DFT results

amorphous InGaZnO_x (In/Ga/Zn molar ratio 10/1/1), O atom (bonded to 3 In at 2.06 to 2.09 Å), no defects, quench #3 by r2SCAN with semicore states (remark: such values missed their lab check; a learned potential made the glass) → nuclear quadrupole coupling constant C_Q of ¹⁷O 4.73 MHz
pair of neutral S and Hg atoms in vacuum, energies in the center-of-mass system, collision at zero impact parameter, lowest state found by scalar-relativistic CCSD(T) (remark: not checked against measurements) → distance of closest approach r_0 at E = 1 eV 1.919 angstrom, distance of closest approach r_0 at E = 3 eV 1.787 angstrom, distance of closest approach r_0 at E = 10 eV 1.580 angstrom, distance of closest approach r_0 at E = 30 eV 1.348 angstrom, distance of closest approach r_0 at E = 100 eV 1.075 angstrom, distance of closest approach r_0 at E = 300 eV 0.843 angstrom
Al0.67Sc0.33N:Gd (4.17 cat%), layered hexagonal structure with the layers fixed flat, relaxed lattice parameters and positions (zero stress), one Al30Sc16Gd2N48 SQS, no configurational averaging by DFT (PBEsol) (remark: not checked against measurements) → E − E_wz 61.1 meV per formula unit
Si, defect pair of an Au substitutional and interstitial H, charge -1, spin 1/2, about C1 symmetry, nucleus: Si with 3 Si at 2.31 to 2.36 Å, 1 Au at 2.43 Å and 1 H at 2.55 Å, 3.91 Å from the atom with the most spin by HSE06 hybrid DFT (remark: the isotropic part lacks core polarization) → ²⁹Si isotropic hyperfine coupling constant -75.6 MHz, anisotropic part b of the silicon-29 hyperfine interaction (where A∥ = a + 2b) -20.1 MHz
4H-SiC (space group P63mc), B on Si's site next to interstitial H, in its lowest form at each charge by HSE06 hybrid DFT (remark: not checked against measurements) → trace of the relaxation volume tensor for q = -1, E_F at the VBM -0.5 Å^3, Ω_rel for q = -1 with E_F at the conduction-band minimum -0.8 Å^3, change in formation energy per unit tensile biaxial strain in the (001) plane for charge state -1 with the Fermi level at the valence band maximum 209 meV/%, ∂E_form/∂ε for [100] uniaxial loading with free lateral relaxation, tensile strain positive, charge -1, Fermi energy at the VBM 83 meV/%
amorphous Al2O3 with 7.2 OH per nm², reaction O-H* + SiH3Cl → O-SiH3* + HCl, 1.11 nm² cell, gas at 10 Pa by transition-state theory on r2SCAN+rVV10 (remark: this method missed its lab check on sticking probabilities; a higher saddle may lie on the way; includes a surface proton's move; one patch of a glass that a learned potential made; other bonds change too; the saddle may be that of another motion; the slab has a lower form) → Arrhenius activation energy E_a with the adsorbed state as initial state, T = 250 °C 0.63 eV, base-10 logarithm of the Arrhenius A factor for reaction from the adsorbed precursor state in s⁻¹ at 250 °C 12.5, decadic logarithm of the rate coefficient in s⁻¹ for reaction out of the adsorbed state at 250 °C 6.4
gas-phase electron–COS collision process yielding the CS⁺ fragment ion, a neutral O atom and 2 free electrons by B2GP-PLYP-D3(BJ)//ωB97X-D3(BJ) (remark: not checked against measurements; spin-contaminated) → E_th (thermochemical, 0 K) 18.42 eV
tailed-C7 adsorbed on Ir(111), tailed-C7: a ring of six bare carbon atoms with a seventh on it by rev-vdW-DF2 (remark: this method missed its lab check) → ΔE_form (ref. CH4(g) and H2(g)) 13.22 eV
pair of neutral Co and Ta atoms in vacuum, energies in the center-of-mass system, collision at zero impact parameter, lowest state found by scalar-relativistic MP2 (remark: not checked against measurements) → distance of closest approach r_0 at E = 300 eV 0.840 angstrom
beta-Si3N4, interstitial Au, spin state with total moment 1 μB for defect charge 0 and 0 μB for defect charge -1 by HISS (remark: such values missed their lab check) → relaxation energy in charge state 0, from the equilibrium geometry of charge state -1 0.89 eV, S (q = 0, from the q = -1 geometry) 13, effective vibrational quantum ħΩ at charge 0 along the generalized coordinate Q between charge states 0 and -1 62 meV, relaxation energy in charge state -1, from the equilibrium geometry of charge state 0 0.90 eV, S (q = -1, from the q = 0 geometry) 13, effective vibrational quantum ħΩ at charge -1 along the generalized coordinate Q between charge states 0 and -1 62 meV
hydroxylated (-111) surface of monoclinic HfO2, bearing 2.3 terminal and 2.3 bridging OH groups per square nanometre, reaction O-H* + AlMe3 → O-AlMe2* + CH4 (first ligand exchange), periodic surface cell, 1.31 nm² by r2SCAN+rVV10 → Bader charge of the reacting H atom at the transition state 0.53 e, Bader charge of the reacting Al atom at the transition state 2.48 e, Bader charge of the reacting C atom at the transition state -0.59 e
5-fold site of α-AlF3(01-12), reaction Al(NH2)3* → Al vacancy + Al(NH2)3(g) at a top Al atom (originally bonded to 5 F), 1.92 nm^2 surface supercell by r2SCAN+rVV10 (remark: not checked against measurements; a state may be metastable) → E_des(etch product) 5.81 eV
one Cu atom on unsupported monolayer 1H-MoS2 with a 21.8° tilt boundary of pentagon-heptagon pairs, Mo-Mo bonded by rev-vdW-DF2 on r2SCAN+rVV10 geometries (remark: not checked against measurements; leaving the opening costs more) → permeation barrier across the sheet, referenced to the landing site 1.17 eV, permeation barrier across the sheet, referenced to the lowest-energy site 1.14 eV
pair of neutral O and Mg atoms in vacuum, CM-frame energies, classical scattering off the repulsive wall of the lowest electronic state found by scalar-relativistic CCSD(T) (remark: not checked against measurements; less sure, as one determinant describes the pair poorly) → momentum-transfer cross section at 100 eV 1.86 Å², momentum-transfer cross section at 300 eV 0.927 Å², momentum-transfer cross section at 1000 eV 0.402 Å², momentum-transfer cross section at 3000 eV 0.152 Å²
pristine TiN(100), Co atom (bonded to 4 C, and to N and Ti of the surface) of intact adsorbed CoCp(CO)2, surface coverage 0.86 nm⁻² by r2SCAN ΔSCF on r2SCAN+rVV10 geometries (remark: its lab check passed, but had no case like this; partly dissociated, with a bond stretched by over 18%; its calibration, in a metal, may not carry over; less sure for a transition metal in a compound) → Co 2p3/2 binding energy (referenced to the Fermi level, calibrated to one measured line) 779.33 eV
Si substituting for Al at the Σ5 (210)[001] symmetric tilt grain boundary in CsCl-type RuAl, 2.51 solute atoms per nm² by LAK + Landauer transport (remark: the same calculation in r2SCAN missed its lab check on pure metals' clean boundaries; may not be converged) → excess specific resistance relative to the clean boundary 0.29 fΩ m², area-normalized resistance 2.24 fΩ m², ⟨R⟩, average electron reflection probability 74.9 %, Landauer conductance per unit area 0.3345 ×10¹⁵ S/m²